DFT results

An O atom (in Cl3MoO; bonded to Mo) of reacted MoOCl4 (split into Cl3MoO (on O) and Cl (on Si)) on SiO2 (amorphous, 4.1 surface F per nm²) (adsorbate coverage of 0.69 per nm²) was studied in r2SCAN ΔSCF on r2SCAN+rVV10 geometries (remark: not checked against measurements; one small patch, and a learned potential made the glass; the surface is metastable, as it has a lower form; other products may be lower), where its O 1s binding energy shift relative to O bonded to Mo in gas-phase MoOCl4 equals -0.70 eV, its initial-state O 1s chemical shift referenced to Mo-bonded O in the free MoOCl4 molecule equals -0.03 eV and its final-state effect on the O 1s core-electron binding energy shift from O bonded to Mo in gaseous MoOCl4 equals -0.67 eV.
Within r2SCAN ΔSCF, an O atom (neighbours Ga at 1.84 Å (which has 4 O), Ga at 1.92 Å (4 O), In at 2.24 Å (5 O), In at 2.46 Å (6 O); 3.13 Å from the defect) at an O vacancy (charge +2; the missing O was bonded to 1 In, 1 Ga and 1 Zn; nearest metals Zn at 1.7 Å, In at 2.1 Å, Ga at 2.9 Å, Zn at 3.2 Å and Zn at 3.5 Å) in melt-quenched amorphous InGaZnO4 (quench rate 270 K/ps) (remark: not checked against measurements; a learned potential made the glass; includes a lasting rearrangement of the glass; without the cell's charged background, about 0.2 eV higher per unit of positive charge) is found to have an O 1s core-level shift (CLS) from the mean O binding energy in the pristine film of 1.03 eV.